{"compound": "TlGaPAs", "space_group": "R3m", "system": "(11-20) surface plane, 6.2 Å film", "method": "HSE06 hybrid DFT", "computed electronic band gap [eV]": 1.0}
{"compound": "Li2GaPTe", "system": "(110) film, about 10 Å thick (on the ordered crystal's own axes)", "method": "DFT (PBE)", "computed electronic band gap [eV]": 0.0}
{"compound": "CoAu", "space_group": "P4/mmm", "method": "WC", "computed electronic band gap [eV]": 0.0}
{"compound": "MgO", "space_group": "Fm-3m", "system": "(110) surface, 8.8 Å film", "method": "HSE06@PBE", "computed electronic band gap [eV]": 3.7, "measured": "bulk MgO (Fm-3m): band gap 7.7 eV (direct, optical)"}
{"compound": "GaAlSb2", "space_group": "R3m", "method": "HSE06 hybrid DFT", "computed electronic band gap [eV]": 1.2}
{"compound": "β-copper(I) chloride", "method": "DFT-LDA", "computed electronic band gap [eV]": 0.5, "measured": "CuCl (F-43m): band gap 3.35 eV (298 K, direct)"}
{"compound": "Cu2WS2Se2", "space_group": "Cmm2", "system": "2D slab, 2 layers", "method": "PBE+D3(BJ)", "computed electronic band gap [eV]": 1.2}
{"compound": "TaVMoWO11", "space_group": "R3m", "method": "DFT-LDA", "computed electronic band gap [eV]": 1.3}
{"compound": "TiAlO3", "space_group": "R3c", "system": "(11-20) surface, 7.4 Å film", "method": "DFT-LDA", "computed electronic band gap [eV]": 0.0}
{"compound": "In2PAs", "space_group": "P3m1", "method": "HSE06@PBE", "computed electronic band gap [eV]": 0.8}
{"compound": "alpha-cristobalite SiO2", "space_group": "P43212", "method": "HSE06@PBE", "computed electronic band gap [eV]": 7.4, "measured": "SiO2 (phase not stated): band gap 8.6 eV"}
{"compound": "hexagonal Na3Sb", "space_group": "P63/mmc", "method": "HSE06 hybrid DFT", "computed electronic band gap [eV]": 1.1, "measured": "band gap 1.1 eV (hexagonal, Na3As type, n-type)"}
{"compound": "TaNb", "space_group": "Pm-3m", "system": "(110) surface, 13.9 Å film", "method": "WC", "computed electronic band gap [eV]": 0.0}
{"compound": "lead tetrafluoride (PbF4)", "space_group": "I4/mmm", "system": "2D slab, 1 layer", "method": "PBE+D3(BJ)", "computed electronic band gap [eV]": 2.5}
{"compound": "tin monophosphide (SnP)", "space_group": "I4mm", "system": "(110) surface plane, 5.4 Å film", "method": "DFT-LDA", "computed electronic band gap [eV]": 0.0}
{"compound": "zircon-type scandium arsenate", "method": "DFT (PBEsol)", "computed electronic band gap [eV]": 3.6}